Calculated properties

When gaseous BCl (name: boron monochloride) is calculated with ωB97X-D3(BJ), the energy of zero-point vibrations is 0.053 eV and the ω_harm is 858 1/cm.
When a surface Zn atom (bonded to 3 O, and to Cl of the adsorbate; 1.6 Å below the adsorbate-free surface's top heavy atom) beside intact adsorbed AlMe2Cl on bare amorphous InGaZnO4 (coverage 0.86 per nm²) is calculated with r2SCAN ΔSCF on r2SCAN+rVV10 geometries (remark: its lab check passed, but had no case like this; one small patch, and a learned potential made the glass; at best metastable, as a reacted form is lower), the binding energy offset of the zinc 2p3/2 photoemission peak from the substrate's own peak is 0.36 eV, the Zn 2p3/2 XPS shift due to initial-state effects, measured from the substrate's own peak is 0.28 eV and the ΔBE_final(Zn 2p3/2) vs. substrate peak is 0.08 eV.
We ran HSE06 ΔSCF on r2SCAN geometries on Ru_Zn in zinc oxide (charge +2, atom: Zn with 3 O at 1.90 to 1.91 Å, 5.3 Å from the defect) (remark: such values missed their lab check, which had only other elements) and found that its Zn 2p core-level shift (CLS) referenced to the ideal bulk crystal is 1.48 eV.
When the aqueous reaction CH3COOH + Zn(OH)(OZn(OH)(H2O)2)(H2O)2 → Zn(OH)(OC(O)(CH3))(H2O)2 + Zn(OH)2(H2O)2 (undissociated molecules at 1 mol/L in pure water, no explicit solvent) is calculated with PBE0-D3(BJ)/SMD//B3LYP-D4 (remark: checked against only a few measurements), the free energy of reaction ΔGr (T = 25 °C) is 16.8 kJ mol⁻¹.
We ran CCSD(T)//ωB97X-D3(BJ) on gaseous CBrI2 (name: bromodiiodomethyl radical) (remark: not checked against measurements) and found that its vertical ionization potential is 7.60 eV, its electron affinity at the fixed neutral geometry is 1.25 eV, its adiabatic EA is 2.44 eV and its vertical photodetachment energy of the anion is 3.16 eV.
We ran optB88-vdW//rev-vdW-DF2 on the reaction Mo((CH3)3CN)2(N(CH3)2)* → Mo((CH3)3CN)2* + N(CH3)2* on Si-terminated tetragonal MoSi2(112) (remark: this method puts whole depositions too far uphill) and found that its energy of reaction with all species adsorbed separately is -0.62 eV.
We ran one-shot HSE06 on r2SCAN+rVV10 orbitals and geometries on a substrate-free Hf₀.₅Zr₀.₅O₂ film 8 cation layers thick, cut parallel to the (1̄01) plane of the monoclinic P21/c crystal (Hf and Zr in alternate planes, with 1 HF taken up on each face per 35 Å² cell) (remark: not checked against measurements; sensitive to the arrangement of H) and found that its change in ionization potential relative to the bare film (from the bulk VBM, averaged over both surfaces) is 0.91 eV.
We ran r²SCAN on interstitial C diffusion in tantalum nitride (space group P6̄m2) (at rest C takes a site of N and pushes that atom out, at the highest saddle for diffusion within the (001) plane, C next to 3 N and 6 Ta) (remark: rough, from a coarse k-mesh) and found that its trace of the relaxation volume tensor is 8.7 Å³.
When rs-GaN with 33.3 cation% In (stress-free, one quasi-random Ga32In16N48 cell) is calculated with r2SCAN+rVV10 (remark: not checked against measurements), the a-axis length is 4.418 Å.
We ran ωB97M-V//ωB97X-D3(BJ) on the reactant complex of the gas-phase addition MoOCl4 + BH3 → MoH(BH2O)Cl4 (singlet) (remark: not checked against measurements) and found that its enthalpy at 298 K with respect to the infinitely separated reactants is -36.9 kJ mol⁻¹.
We ran optB88-vdW//rev-vdW-DF2 on the decomposition of chemisorbed or physisorbed Al(CH₃)₃Cl to surface-bound Al(CH₃)₃ and Cl on Al/Ir-terminated IrAl(110) (remark: the same calculation in rev-vdW-DF2 missed its lab check; further bonds break past the saddle) and found that its forward activation barrier from the adsorbed reactant is 0.17 eV.
When bis(ethylcyclopentadienyl)ruthenium adsorbed on a full inhibitor layer of pivalic acid (bound by tBuCOOH → C5H9O2* + ½ H2; 3.8 per nm²) on Ru (0001), bare (1.57 nm² cell) is calculated with transition-state theory on rev-vdW-DF2//r2SCAN+rVV10 (remark: not checked against measurements; with estimated vibrations), the log10(k_des/s⁻¹) for molecular desorption at 150 °C is 12.6.
We ran rev-vdW-DF2 on SiCl2N(C(CH3)(NCH3))(CH3) adsorbed on Ni/Si-terminated NiSi(010) (axes b < a < c) (remark: this method missed its lab check) and found that its ΔE_form against gas-phase CH₄, NH₃, SiH₄, HCl and H₂ is -0.07 eV.
When the gas-phase ion-pair formation e⁻ + CoCl(CO) → CoCl⁻ + CO⁺ + e⁻ is calculated with PBE0-D3(BJ)//ωB97X-D3(BJ) (remark: not checked against measurements), the thermochemical threshold Eth(0 K) is 14.46 eV.
We ran r2SCAN + Boltzmann transport with electron-phonon scattering on strontium digermanide (space group P3̄m1) (remark: this method missed its lab check on Hall coefficients for a constant mean free path; so anisotropic that a polycrystal's value can lie far from the mean) and found that its initial slope dρ_H/dB of the ordinary Hall resistivity for B ∥ a at 295 K (negative if electron-like) is 153 ×10⁻¹⁰ m³/C, its ordinary part of the weak-field Hall coefficient at 295 K for H//c (RH < 0 if electron-like) is 89.8 ×10⁻¹⁰ m³/C, its directionally averaged low-field Hall coefficient R0 at T = 295 K is 132 ×10⁻¹⁰ m³/C and its phonon-limited Hall mobility at 295 K from direction-averaged transport coefficients is 240 cm² V⁻¹ s⁻¹.
We ran DD-r2SCAN + one-dimensional multiphonon theory with HSE06 coupling on V_Ga in beta-gallium oxide (on the Ga site with 4 O neighbours at a mean 1.84 Å, net spin 1 μB at charge -2 and 0 μB at charge -3, in a metastable form at charge -3) (remark: one charge is never the lowest (negative U); an unsure charge correction; such values missed their lab check badly, and real capture can be far faster) and found that its electron capture cross section by direct multiphonon emission at 300 K for the defect in charge state -2 is 1.1e-20 cm².